## SrHfRu4Si4 in C2/m, +1.6% biaxial strain in the (010) plane, other dimensions held
DFT-r2SCAN results
DOS within ~0.2 eV of E$_{F}$: 0.449 states/eV per atom